Simulation summary

1. [VF4(H2O)2] (solvent: water), octahedral, S = 1/2: ωB97M-V/SMD//B3LYP-D4 with no outer waters smallest WBI between V and a bonded F atom 0.73, highest vanadium–fluorine Wiberg bond order 0.79, Wiberg bond index for V–O(aqua) 0.27
2. aqueous [VO2F2(OH)]²⁻, trigonal bipyramidal, singlet: ωB97M-V/SMD//B3LYP-D4 with no outer waters smallest WBI between V and a bonded F atom 0.44, highest vanadium–fluorine Wiberg bond order 0.48, vanadium–oxo Wiberg bond order (WBO) 1.67, V–hydroxido Wiberg BO 0.57
3. [VOF3(HF)(H2O)] (solvent: water), geometry: distorted octahedral, multiplicity: 1: ωB97M-V/SMD//B3LYP-D4 with no outer waters smallest WBI between V and a bonded F atom 0.71, highest vanadium–fluorine Wiberg bond order 0.76, Wiberg bond order from V to HF 0.05, vanadium–oxo Wiberg bond order (WBO) 2.14, Wiberg bond index for V–O(aqua) 0.31